| compound | symmetry | system | functional | typical Cu–Cu nearest-neighbor distance [Å] | typical interatomic distance from copper to the closest aluminum atom [Å] | typical Al–Al nearest-neighbor distance [Å] |
|---|---|---|---|---|---|---|
| tetragonal copper dialuminide | I4/mcm, tetragonal | randomly distributed substitutional Al on Cu sites, c = 2.9/100 per lattice site, or 9% relative to Cu sites only | PBEsol | 2.42 | 2.51 | 2.70 |